DFT results

HISS run on rutile GeO2 [P42/mnm], Ti on the Ge site (TiGe), spin-polarized, total moment 0 μB at charge state 0 and 1 μB at charge state -1 (remark: such values missed their lab check) finished: energy released on relaxing charge state 0 from the equilibrium geometry of charge state -1 to its own = 0.96 eV, S (q = 0, from the q = -1 geometry) = 12, ħΩ (charge 0, 0/-1 configuration coordinate) = 74 meV, energy released on relaxing charge state -1 from the equilibrium geometry of charge state 0 to its own = 0.95 eV, S (q = -1, from the q = 0 geometry) = 12, ħΩ (charge -1, 0/-1 configuration coordinate) = 72 meV
r²SCAN run on amorphous In-Ga-Zn oxide (In:Ga:Zn = 1:4:1), O atom (bonded to 1 In, 1 Ga and 1 Zn; 3.61 Å from the defect) at interstitial H (charge +1; as a hydroxyl; nearest metals In at 2.5 Å, In at 2.7 Å, Ga at 3.0 Å, In at 3.2 Å and In at 3.3 Å) (remark: not checked against measurements; a learned potential made the glass; without the cell's charged background, about 0.2 eV higher per unit of positive charge; with the core hole its sign may differ) finished: initial-state O 1s core-level shift (CLS) from the mean O binding energy in the defect-free film = 0.23 eV, O 1s binding energy shift without final-state effects, relative to the same atom in the absence of the defect = 0.51 eV
PBEsol ΔSCF on r²SCAN geometries run on diamond cubic Si [Fd-3m], Nb on Si's site, charge +1, atom: Si with 4 Si at 2.36 to 2.43 Å and 1 Nb at 3.12 Å, 3.1 Å from the defect (remark: such values missed their lab check; one k-point can split like atoms by about 0.3 eV; the frozen core may make Si's shifts 10 to 20% too large) finished: Si 2p binding energy shift with respect to the pristine bulk = 0.42 eV
rev-vdW-DF2 + harmonic transition-state theory run on inward diffusion of N at the ferromagnetic Co(0001) surface, 2.1 N atoms/nm², from its most stable site up to 2.15 Å deep to that 2.15 to 4.3 Å deep finished: log₁₀(k/s⁻¹) at 200 °C = -2.8, log₁₀(k/s⁻¹) at 300 °C = -0.1, log₁₀(k/s⁻¹) at 400 °C = 1.8